Computed values

formula & space group & functional & result \\
\hline
MgTa2Co2 & P4/mbm & DFT-r2SCAN & EFG tensor eigenvalue V$_{zz}$ for Mg 1.24 ×10²¹ V/m²; magnesium electric field gradient (EFG) asymmetry parameter 0.00; absolute value of the nuclear quadrupole coupling constant of magnesium 5.95 MHz; highest-frequency Mg NQR line 1.79 MHz; EFG tensor eigenvalue V$_{zz}$ for Ta 21.6 ×10²¹ V/m²; tantalum electric field gradient (EFG) asymmetry parameter 0.18 \\
SrCaCdAs2 & Cmc21 & r²SCAN+rVV10 & EFG tensor eigenvalue V$_{zz}$ for Sr 3.55 ×10²¹ V/m²; strontium electric field gradient (EFG) asymmetry parameter 0.15; absolute value of the nuclear quadrupole coupling constant of strontium 26.2 MHz; highest-frequency Sr NQR line 4.35 MHz; EFG tensor eigenvalue V$_{zz}$ for Ca 1.27 ×10²¹ V/m²; calcium electric field gradient (EFG) asymmetry parameter 0.21 \\
Sc$_{5}$Pd$_{2}$ & Ibam & DFT-r2SCAN & EFG tensor eigenvalue V$_{zz}$ for Pd 10.3 ×10²¹ V/m²; palladium electric field gradient (EFG) asymmetry parameter 0.26; absolute value of the nuclear quadrupole coupling constant of palladium 165 MHz; highest-frequency Pd NQR line 48.8 MHz \\
Cs2Y2US6 & C2/m & r²SCAN+rVV10 & EFG tensor eigenvalue V$_{zz}$ for Cs -13.2 ×10²¹ V/m²; cesium electric field gradient (EFG) asymmetry parameter 0.04; absolute value of the nuclear quadrupole coupling constant of cesium 1.10 MHz; highest-frequency Cs NQR line 0.235 MHz; EFG tensor eigenvalue V$_{zz}$ for Y 2.67 ×10²¹ V/m²; yttrium electric field gradient (EFG) asymmetry parameter 0.10 \\
Ni7GaSb2 & I4/mmm & DFT-r2SCAN & EFG tensor eigenvalue V$_{zz}$ for Ga -1.88 ×10²¹ V/m²; gallium electric field gradient (EFG) asymmetry parameter 0.00; absolute value of the nuclear quadrupole coupling constant of gallium 7.76 MHz; highest-frequency Ga NQR line 3.88 MHz; EFG tensor eigenvalue V$_{zz}$ for Sb -10.8 ×10²¹ V/m²; antimony electric field gradient (EFG) asymmetry parameter 0.00 \\
MnPdTe6 & R-3 & r²SCAN+rVV10 & EFG tensor eigenvalue V$_{zz}$ for Mn 0.98 ×10²¹ V/m²; manganese electric field gradient (EFG) asymmetry parameter 0.00; absolute value of the nuclear quadrupole coupling constant of manganese 7.84 MHz; highest-frequency Mn NQR line 2.35 MHz; EFG tensor eigenvalue V$_{zz}$ for Pd -0.95 ×10²¹ V/m²; palladium electric field gradient (EFG) asymmetry parameter 0.00 \\
Cu$_{2}$MnGeTe$_{2}$S$_{2}$ & Fmm2 & DFT-r2SCAN & EFG tensor eigenvalue V$_{zz}$ for Te 50.4 ×10²¹ V/m²; tellurium electric field gradient (EFG) asymmetry parameter 0.30; EFG tensor eigenvalue V$_{zz}$ for S 11.9 ×10²¹ V/m²; sulfur electric field gradient (EFG) asymmetry parameter 0.38; absolute value of the nuclear quadrupole coupling constant of sulfur 20.0 MHz; highest-frequency S NQR line 10.3 MHz \\
LaNiPdAl & P-3m1 & DFT-r2SCAN & EFG tensor eigenvalue V$_{zz}$ for La -9.12 ×10²¹ V/m²; lanthanum electric field gradient (EFG) asymmetry parameter 0.00; absolute value of the nuclear quadrupole coupling constant of lanthanum 45.4 MHz; highest-frequency La NQR line 9.74 MHz; EFG tensor eigenvalue V$_{zz}$ for Ni 6.91 ×10²¹ V/m²; nickel electric field gradient (EFG) asymmetry parameter 0.00 \\
Ca$_{3}$NiGa$_{2}$ & Pnma & DFT-r2SCAN & EFG tensor eigenvalue V$_{zz}$ for Ni 2.01 ×10²¹ V/m²; nickel electric field gradient (EFG) asymmetry parameter 0.02; absolute value of the nuclear quadrupole coupling constant of nickel 7.86 MHz; highest-frequency Ni NQR line 3.93 MHz \\
Fe$_{3}$Rh & P4/mmm & DFT-r2SCAN & EFG tensor eigenvalue V$_{zz}$ for Rh 2.00 ×10²¹ V/m²; rhodium electric field gradient (EFG) asymmetry parameter 0.00 \\
Sc$_{3}$Pd$_{4}$In$_{2}$ & P-3m1 & DFT-r2SCAN & EFG tensor eigenvalue V$_{zz}$ for In -2.31 ×10²¹ V/m²; indium electric field gradient (EFG) asymmetry parameter 0.00; absolute value of the nuclear quadrupole coupling constant of indium 43.0 MHz; highest-frequency In NQR line 7.17 MHz \\
La2Pd4ZnSn3 & P-4m2 & DFT-r2SCAN & EFG tensor eigenvalue V$_{zz}$ for La -2.33 ×10²¹ V/m²; lanthanum electric field gradient (EFG) asymmetry parameter 0.34; absolute value of the nuclear quadrupole coupling constant of lanthanum 11.6 MHz; highest-frequency La NQR line 2.45 MHz; EFG tensor eigenvalue V$_{zz}$ for Zn 4.04 ×10²¹ V/m²; zinc electric field gradient (EFG) asymmetry parameter 0.00 \\
Ba$_{2}$Pt$_{6}$SiSb & C2/m & DFT-r2SCAN & EFG tensor eigenvalue V$_{zz}$ for Ba 4.81 ×10²¹ V/m²; barium electric field gradient (EFG) asymmetry parameter 0.78; absolute value of the nuclear quadrupole coupling constant of barium 27.5 MHz; highest-frequency Ba NQR line 15.0 MHz; EFG tensor eigenvalue V$_{zz}$ for Si -3.29 ×10²¹ V/m²; silicon electric field gradient (EFG) asymmetry parameter 0.30 \\
Ba2SnGeN & P21/m & r²SCAN+rVV10 & EFG tensor eigenvalue V$_{zz}$ for Sn -17.5 ×10²¹ V/m²; tin electric field gradient (EFG) asymmetry parameter 0.81; EFG tensor eigenvalue V$_{zz}$ for Ge -5.49 ×10²¹ V/m²; germanium electric field gradient (EFG) asymmetry parameter 0.28; absolute value of the nuclear quadrupole coupling constant of germanium 26.0 MHz; highest-frequency Ge NQR line 4.31 MHz \\
CaPt$_{5}$Ga$_{2}$ & Immm & DFT-r2SCAN & EFG tensor eigenvalue V$_{zz}$ for Ca 1.56 ×10²¹ V/m²; calcium electric field gradient (EFG) asymmetry parameter 0.18; absolute value of the nuclear quadrupole coupling constant of calcium 1.54 MHz; highest-frequency Ca NQR line 0.329 MHz; EFG tensor eigenvalue V$_{zz}$ for Ga -6.88 ×10²¹ V/m²; gallium electric field gradient (EFG) asymmetry parameter 0.93 \\
V$_{2}$Fe$_{3}$Ge & P6$_{3}$/mmc & DFT-r2SCAN & EFG tensor eigenvalue V$_{zz}$ for Ge -7.15 ×10²¹ V/m²; germanium electric field gradient (EFG) asymmetry parameter 0.00; absolute value of the nuclear quadrupole coupling constant of germanium 33.9 MHz; highest-frequency Ge NQR line 5.65 MHz \\